First-principles data

bare monoclinic-phase ZrO2 (-111) substrate, surface Zr atom (bonded to 6 O, and to F of the adsorbate; 1.2 Å below the adsorbate-free surface's top heavy atom) beside intact adsorbed SF6, adsorbate coverage of 0.75 per nm² / PBEsol ΔSCF on r2SCAN+rVV10 geometries (remark: its lab check passed, but had no case like this; its calibration, in a metal, may not carry over; less sure for a transition metal in a compound) / Zr 3d5/2 BE (vs. E_vac of the adsorbate-free surface, one-point calibration to experiment): 186.60 eV